* CaNi4B [P6/mmm], point defect Ga_B, site fraction 1/6: HSE density of states within about 0.4 eV of the Fermi level 0.378 states/eV per atom
* Fe3Ir [Fm-3m]: r²SCAN calculated band gap 0.0 eV
* FrMnF3 [Pm-3m], neutral Mn vacancy, 30-atom cell: GGA-PBEsol net spin moment of the cell 3 μB, largest spin moment on one atom 4.214 μB
* ZrTaSe4 [P-3m1], point defect S_Se (next to 3 Ta), site fraction 1/16: HSE06+D3(BJ) substitution energy -0.4 eV